Computed values

Q: What does ωB97X-D3(BJ) give for the gas-phase abstraction AlH(CH3)2 + Br → AlH(CH2)(CH3) + HBr?
A: The Hirshfeld charge on the Al in the first product is 0.52 e, the Br-H distance (new bond in the second product) is 1.42 Å, the Br-H Mayer bond order (new bond in the second product) is 0.99 and the Hirshfeld charge on the Br in the second product is -0.10 e.

Task: estimate the ωB97X-D3(BJ) result for the gas-phase abstraction by CH3 from Al(N(CH3)2)3, giving Al(CH3NCH2)(N(CH3)2)2 + CH4.
Answer: Hirshfeld charge on the Al in the first product 0.59 e, C-H distance (new bond in the second product) 1.10 Å, C-H Mayer bond order (new bond in the second product) 1.00 and Hirshfeld charge on the C in the second product -0.17 e